First-principles data

near-interface V_N, SiO₂ on the polar faces of GaN, 0.7 Å into the GaN from interface 2, the N face, (000-1), of GaN against SiO2, at a site bonded to 3 Ga + 1 Si
functional: DFT-HSE06
remark: one site in one model; the defect moves or rebonds away from this site; this method missed its lab check
effective correlation energy U_eff at charge state +1: 4.07 eV
effective correlation energy U_eff at charge state 0: -1.52 eV

amorphous In2O3, O atom (bonded to 4 In at 2.11 to 2.43 Å), defect-free, quenched sample 7
functional: LAK on r2SCAN geometries
remark: such values missed their lab check; a learned potential made the glass
¹⁷O QCC (C_Q): -2.01 MHz

hydroxyl-terminated hexagonal La₂O₃(0001) with a surface OH density of 10.0 nm⁻², reaction O-H* + Zr(NEtMe)4 → O-Zr(NEtMe)3* + HNEtMe (first ligand exchange), 1.20 nm² cell
functional: r2SCAN+rVV10
remark: this method missed its lab check on barriers; crowded by its periodic images
activation barrier relative to the adsorbed state: 0.21 eV
TS energy vs. separated reactants: -1.77 eV
energy barrier of the reverse surface reaction, from adsorbed products: 0.43 eV

Si₃H₈ adsorbate on the Si termination of TiSi₂(111) (C54 structure) with an existing iodine adlayer of 5.9 atoms nm⁻², 1.36 nm² cell
functional: r2SCAN+rVV10//rev-vdW-DF2
remark: the same calculation in rev-vdW-DF2 missed its lab check on clean surfaces; it may split as it lands; the layer has a lower arrangement that the search missed
adsorbate binding energy (negative = attractive): -0.45 eV

step cyclo[CH(CH₃)CH₂N(CH₃)₂SiHO]* → SiHN(CH₂CH(CH₃)(O))(CH₃)₂* on the Ni(111) slab
functional: optB88-vdW//rev-vdW-DF2
remark: not checked against measurements
ΔrE for separately adsorbed species: 0.86 eV

ZnEt2 adsorbed on bare tetragonal W2N(001), of the β-Mo2N type, coverage 0.68 per nm², intact
functional: r2SCAN+rVV10
remark: this method missed its lab check; the surface is metastable, as it has a lower form; at best metastable, as a reacted form is lower in r2SCAN+rVV10
electronic adsorption energy ΔE_ads, exothermic negative: -2.57 eV

rock-salt MgO, Au dopant on a Mg site, charge +1, spin 1, about Oh symmetry
functional: PBEsol on HSE06 geometries
net spin magnetization summed over all Au sites: 0.85 electrons
net spin magnetization summed over all Mg sites: 0.03 electrons
net spin magnetization summed over all O sites: 1.11 electrons

fluorinated α-Al2O3(0001), with 10.2 F per nm², reaction Al* + 3 F* + CH3CN(g) → Al vacancy + AlF3(CH3CN)(g) at a top Al atom (originally bonded to 3 F and 3 O), in a rebuilt form of the surface, 1.37 nm² cell
functional: r2SCAN+rVV10
remark: not checked against measurements; the surface has many rebuilt forms, and lower ones may exist
overall reaction energy per atom removed: 3.30 eV

amorphous In-Ga-Zn-O (In:Ga:Zn = 3:2:1), O atom (neighbours Ga at 1.90 Å (which has 4 O), Ga at 1.95 Å (5 O), In at 2.07 Å (6 O)), defect-free, quenched sample 3
functional: HSE06 ΔSCF on r2SCAN geometries
remark: not checked against measurements; a learned potential made the glass
XPS chemical shift ΔEb of the O 1s level relative to its mean in the defect-free film: -0.45 eV

reaction (CH3)2NNH2* → N(CH3)2* + NH2* on Ru(0001) precovered with 1.3 dmbd per nm², 1.59 nm² cell, dmbd: 2,3-dimethylbutadiene
functional: RPBE//rev-vdW-DF2
ETS − EIS, with the adsorbed reactant as initial state: 0.41 eV

amorphous In-Ga-O with In:Ga = 1:1, O atom (bonded to 3 In and 1 Ga; 3.72 Å from the defect) at interstitial H (charge -1; as a hydroxyl; nearest metals Ga at 2.3 Å, Ga at 2.6 Å, In at 2.6 Å, In at 2.9 Å and Ga at 3.1 Å)
functional: DFT-r2SCAN
remark: not checked against measurements; a learned potential made the glass; metals trap two of the electrons, and in HSE06 such forms are almost never as stable as charge +1; includes a lasting rearrangement of the glass; without the cell's charged background, about 0.2 eV higher per unit of positive charge; with the core hole its sign may differ
O 1s binding energy shift without final-state effects, relative to the O average in the defect-free film: 0.14 eV
O 1s BE shift (initial state only, same atom, defective minus pristine): 0.17 eV

Sc replacing Hf near the interface of an amorphous HfO₂ layer on amorphous InGaZn₄O₇, 0.7 Å into the amorphous HfO2 from interface 1, at a site bonded to 5 O
functional: DFT-r2SCAN
remark: one site in one model; a metastable level in HSE06; involves a charge at which the stack's own anions bond to each other; the same calculation in HSE06 missed its lab check
(+1/0) charge transition level above the VBM of amorphous InGaZn₄O₇: 0.49 eV

bare buckled-dimer Ge(100), p(2×2) cell, following sulfur adsorption to 9.4 × 10¹⁴ cm⁻², removal of one surface atom as Ge(g), 1.28 nm² cell
functional: r2SCAN+rVV10
remark: not checked against measurements; a rebuilt layer, which a real surface needn't reach; an upper bound
lowest-energy removal cost among the sites examined, any ligands taken off the surface: 5.15 eV

bare GaSb(110), reaction H2Se(g) → SeH* + H* (dissociative adsorption; SeH goes to the Ga atom and H to the Sb atom) at two bonded surface atoms (bare Ga and bare Sb), 1.58 nm² cell
functional: RPBE//r2SCAN+rVV10
remark: r2SCAN+rVV10 missed its lab check on barriers
activation barrier relative to the adsorbed state: 0.81 eV
TS energy vs. separated reactants: 0.59 eV
activation energy for the back reaction: 0.95 eV

gaseous Co(CO)(NO)(py), name: carbonyl(nitrosyl)(pyridine)cobalt
functional: ωB97M-V without VV10//ωB97X-D3(BJ)
remark: spin-contaminated
total dipole moment: 8.76 D

the second transition state in the aqueous cleavage of the Ti-N bond of TiF3-NHTi(OH)3 (a cluster model of the oxidised surface of a nitride of Ti) by HF2⁻, 3 further explicit waters, etchant at 1 mol/L, a path on which the metal first binds the new group; at this point: Ti-N breaks
functional: ωB97M-V/SMD//B3LYP-D4
Ti–N(leaving group) Wiberg bond index: 0.06
partial charge on the central Ti from IAO population analysis: 1.60 e
IAO charge q(N) of the leaving atom: -0.88 e